Within r²SCAN, a neutral P vacancy in ZrCr5P3 [P21/m] (site 2e at 0.57 0.25 0.83, P-rich) is found to have a unrelaxed formation energy of 4.10 eV and a change of net moment of 1.1 μB.
A neutral yttrium-site vacancy (VY) in YBiO<sub>3</sub> [Pnma, #62] (Y-rich limit) was studied in r²SCAN, where its unrelaxed formation energy equals 15.02 eV and its change of net moment equals 1 μB.